Computed values

| crystal | system | method | remark | result |
|---|---|---|---|---|
| amorphous In-Ga-Zn oxide (In:Ga:Zn = 2:3:1) | O atom (bonded to 2 In and 2 Ga; to 2 In and 1 Ga without the defect; 3.32 Å from the defect) at an O vacancy with one H 3.4 Å away (charge -1; as H on metal; the missing O was bonded to 2 In, 1 Ga and 1 Zn; the metals nearest to the vacant site are In at 1.5 Å, In at 1.8 Å, In at 2.6 Å, In at 2.8 Å and Ga at 3.4 Å) | r²SCAN | not checked against measurements; a learned potential made the glass; metals trap two of the electrons, and in HSE06 such forms are almost never as stable as charge +1; without the cell's charged background, about 0.2 eV higher per unit of positive charge; with the core hole its sign may differ | initial-state O 1s binding-energy shift (relative to its element's mean in the defect-free film) 0.15 eV; initial-state O 1s binding-energy shift (relative to the same atom without the defect) 0.23 eV |
| amorphous ternary oxide containing indium and zinc in a mole ratio of 1 to 1 | O atom (bonded to 3 In; 3.90 Å from the defect) at interstitial H (charge +1; as a hydroxyl; nearest metals Zn at 2.5 Å, Zn at 2.5 Å, In at 2.7 Å, In at 3.0 Å and In at 3.0 Å) | r²SCAN | not checked against measurements; a learned potential made the glass; without the cell's charged background, about 0.2 eV higher per unit of positive charge; with the core hole its sign may differ | initial-state O 1s binding-energy shift (relative to its element's mean in the defect-free film) 0.17 eV; initial-state O 1s binding-energy shift (relative to the same atom without the defect) -0.03 eV |
| amorphous ternary oxide containing gallium and zinc in a mole ratio of 2 to 1 | O atom (bonded to 1 Ga and 3 Zn; 3.48 Å from the defect) at interstitial H (charge -1; as a hydroxyl; nearest metals Ga at 2.4 Å, Zn at 2.6 Å, Zn at 2.7 Å, Zn at 3.1 Å and Ga at 3.2 Å) | r²SCAN | not checked against measurements; a learned potential made the glass; metals trap two of the electrons; without the cell's charged background, about 0.2 eV higher per unit of positive charge; with the core hole its sign may differ | initial-state O 1s binding-energy shift (relative to its element's mean in the defect-free film) 0.06 eV; initial-state O 1s binding-energy shift (relative to the same atom without the defect) -0.01 eV |
| amorphous ternary oxide containing indium and gallium in a mole ratio of 1 to 5 | O atom (bonded to 3 Ga; 3.19 Å from the defect) at interstitial H (charge +1; as a hydroxyl; nearest metals Ga at 2.3 Å, Ga at 2.5 Å, Ga at 2.6 Å, Ga at 2.7 Å and Ga at 2.9 Å) | r²SCAN | not checked against measurements; a learned potential made the glass; without the cell's charged background, about 0.2 eV higher per unit of positive charge; with the core hole its sign may differ | initial-state O 1s binding-energy shift (relative to its element's mean in the defect-free film) -0.12 eV; initial-state O 1s binding-energy shift (relative to the same atom without the defect) 0.12 eV |
| amorphous In-Ga oxide (In:Ga = 1:1) | O atom (of a hydroxyl; neighbours Ga at 2.10 Å (which has 5 O), In at 2.19 Å (6 O), In at 2.28 Å (6 O); H at 0.975 Å; 0.98 Å from the defect) at interstitial H (charge +1; as a hydroxyl; nearest metals In at 2.5 Å, Ga at 2.7 Å, In at 2.7 Å, In at 2.8 Å and Ga at 2.9 Å) | r²SCAN | not checked against measurements; a learned potential made the glass; without the cell's charged background, about 0.2 eV higher per unit of positive charge; with the core hole its sign may differ | initial-state O 1s binding-energy shift (relative to its element's mean in the defect-free film) 0.68 eV; initial-state O 1s binding-energy shift (relative to the same atom without the defect) 1.53 eV |
| amorphous In-Ga-Zn oxide (In:Ga:Zn = 3:2:1) | O atom (bonded to 2 In, 1 Ga and 1 Zn; 3.33 Å from the defect) at interstitial H (charge -1; as H on metal; nearest metals In at 1.8 Å, Ga at 2.5 Å, Zn at 2.7 Å, In at 3.0 Å and Ga at 3.1 Å) | r²SCAN | not checked against measurements; a learned potential made the glass; usually not the lowest form at this charge; without the cell's charged background, about 0.2 eV higher per unit of positive charge; with the core hole its sign may differ | initial-state O 1s binding-energy shift (relative to its element's mean in the defect-free film) 0.13 eV; initial-state O 1s binding-energy shift (relative to the same atom without the defect) 0.04 eV |
| amorphous phase of In-Ga-Zn-O with 1:4:1 cation stoichiometry | O atom (bonded to 2 Ga and 1 Zn; 2.56 Å from the defect) at interstitial H (charge -1; as H on metal; nearest metals Ga at 1.7 Å, Zn at 1.8 Å, Ga at 2.8 Å, Ga at 3.0 Å and Ga at 3.1 Å) | r²SCAN | not checked against measurements; a learned potential made the glass; usually not the lowest form at this charge; without the cell's charged background, about 0.2 eV higher per unit of positive charge; with the core hole its sign may differ | initial-state O 1s binding-energy shift (relative to its element's mean in the defect-free film) -0.32 eV; initial-state O 1s binding-energy shift (relative to the same atom without the defect) -0.23 eV |
| amorphous ternary oxide containing gallium and zinc in a mole ratio of 1 to 1 | O atom (bonded to 2 Ga and 1 Zn; to 3 Ga and 1 Zn without the defect; 2.84 Å from the defect) at interstitial H (charge -1; as a hydroxyl; nearest metals Ga at 2.5 Å, Zn at 2.6 Å, Zn at 2.7 Å, Ga at 2.7 Å and Ga at 3.6 Å) | r²SCAN | not checked against measurements; a learned potential made the glass; metals trap two of the electrons; includes a lasting rearrangement of the glass; without the cell's charged background, about 0.2 eV higher per unit of positive charge; with the core hole its sign may differ | initial-state O 1s binding-energy shift (relative to its element's mean in the defect-free film) 0.22 eV; initial-state O 1s binding-energy shift (relative to the same atom without the defect) 0.37 eV |
| amorphous In2O3 | O atom (neighbours In at 2.09 Å (which has 4 O), In at 2.22 Å (6 O), In at 2.24 Å (6 O), In at 2.45 Å (6 O)), defect-free, quenched sample 7 | r²SCAN | not checked against measurements; a learned potential made the glass | initial-state O 1s binding-energy shift (relative to its element's mean in the defect-free film) 0.22 eV |
| amorphous ternary oxide containing indium and gallium in a mole ratio of 3 to 1 | O atom (bonded to 3 In and 1 Ga; 3.88 Å from the defect) at an O vacancy holding two H (charge 0; as two H on metals; the missing O was bonded to 4 In; nearest metals In at 2.2 Å, In at 2.2 Å, In at 2.2 Å, In at 2.4 Å and In at 3.7 Å) | r²SCAN | not checked against measurements; a learned potential made the glass; with the core hole its sign may differ | initial-state O 1s binding-energy shift (relative to its element's mean in the defect-free film) 0.50 eV; initial-state O 1s binding-energy shift (relative to the same atom without the defect) 0.03 eV |
| amorphous Ga2O3 | O atom (bonded to 3 Ga; 3.48 Å from the defect) at interstitial H (charge -1; as a hydroxyl; nearest metals Ga at 2.4 Å, Ga at 2.5 Å, Ga at 2.7 Å, Ga at 3.3 Å and Ga at 3.3 Å) | r²SCAN | not checked against measurements; a learned potential made the glass; metals trap two of the electrons; includes a lasting rearrangement of the glass; without the cell's charged background, about 0.2 eV higher per unit of positive charge; with the core hole its sign may differ | initial-state O 1s binding-energy shift (relative to its element's mean in the defect-free film) -0.45 eV; initial-state O 1s binding-energy shift (relative to the same atom without the defect) -0.09 eV |
| amorphous InGaZnO4 | O atom (bonded to 3 In and 1 Zn; 2.78 Å from the defect) at an O vacancy with one H 3.4 Å away (charge -1; as H on metal; the missing O was bonded to 3 In and 1 Ga; the metals nearest to the vacant site are Ga at 1.5 Å, Zn at 1.9 Å, Ga at 2.2 Å, Zn at 3.2 Å and Ga at 3.3 Å) | r²SCAN | not checked against measurements; a learned potential made the glass; metals trap two of the electrons, and in HSE06 such forms are almost never as stable as charge +1; without the cell's charged background, about 0.2 eV higher per unit of positive charge; with the core hole its sign may differ | initial-state O 1s binding-energy shift (relative to its element's mean in the defect-free film) 0.38 eV; initial-state O 1s binding-energy shift (relative to the same atom without the defect) 0.26 eV |
| amorphous ternary oxide containing gallium and zinc in a mole ratio of 5 to 1 | O atom (bonded to 2 Ga and 1 Zn; 2.79 Å from the defect) at an O vacancy with one H 2.1 Å away (charge -1; as H on metal; the missing O was bonded to 3 Ga; the metals nearest to the vacant site are Ga at 1.5 Å, Ga at 1.7 Å, Ga at 2.5 Å, Ga at 3.5 Å and Zn at 3.5 Å) | r²SCAN | not checked against measurements; a learned potential made the glass; metals trap two of the electrons; without the cell's charged background, about 0.2 eV higher per unit of positive charge; with the core hole its sign may differ | initial-state O 1s binding-energy shift (relative to its element's mean in the defect-free film) -0.44 eV; initial-state O 1s binding-energy shift (relative to the same atom without the defect) -0.33 eV |
| amorphous phase of In-Ga-Zn-O with 2:1:2 cation stoichiometry | O atom (bonded to 1 In, 1 Ga and 1 Zn; 3.84 Å from the defect) at an O vacancy with one H 2.2 Å away (charge -1; as H on metal; the missing O was bonded to 1 In and 3 Zn; the metals nearest to the vacant site are Zn at 1.5 Å, In at 1.9 Å, Zn at 2.4 Å, Zn at 2.5 Å and Zn at 3.7 Å) | r²SCAN | not checked against measurements; a learned potential made the glass; metals trap two of the electrons, and in HSE06 such forms are almost never as stable as charge +1; without the cell's charged background, about 0.2 eV higher per unit of positive charge; with the core hole its sign may differ | initial-state O 1s binding-energy shift (relative to its element's mean in the defect-free film) -0.56 eV; initial-state O 1s binding-energy shift (relative to the same atom without the defect) -0.02 eV |
| amorphous phase of In-Ga-Zn-O with 1:3:2 cation stoichiometry | O atom (bonded to 1 In and 2 Ga; 3.77 Å from the defect) at an O vacancy holding one H (charge -1; as H on metal; the missing O was bonded to 2 Ga and 1 Zn; nearest metals Ga at 1.5 Å, Ga at 1.6 Å, Zn at 2.0 Å, Ga at 3.5 Å and Zn at 3.5 Å) | r²SCAN | not checked against measurements; a learned potential made the glass; metals trap two of the electrons, and in HSE06 such forms are almost never as stable as charge +1; without the cell's charged background, about 0.2 eV higher per unit of positive charge; with the core hole its sign may differ | initial-state O 1s binding-energy shift (relative to its element's mean in the defect-free film) -0.38 eV; initial-state O 1s binding-energy shift (relative to the same atom without the defect) -0.34 eV |
| amorphous phase of In-Ga-Zn-O with 5:1:6 cation stoichiometry | O atom (bonded to 4 Zn; 2.39 Å from the defect) at an O vacancy with one H 3.3 Å away (charge -1; as H on metal; the missing O was bonded to 2 In and 2 Zn; the metals nearest to the vacant site are In at 1.6 Å, Zn at 1.8 Å, Zn at 2.0 Å, Zn at 2.3 Å and Zn at 3.6 Å) | r²SCAN | not checked against measurements; a learned potential made the glass; it may ionize in a larger cell; metals trap two of the electrons, and in HSE06 such forms are almost never as stable as charge +1; without the cell's charged background, about 0.2 eV higher per unit of positive charge; with the core hole its sign may differ | initial-state O 1s binding-energy shift (relative to its element's mean in the defect-free film) -0.41 eV; initial-state O 1s binding-energy shift (relative to the same atom without the defect) -0.03 eV |